1. Bi2WTe5 (bismuth tungsten telluride) [P-1]: r²SCAN+rVV10 net moment 0.00 μB per atom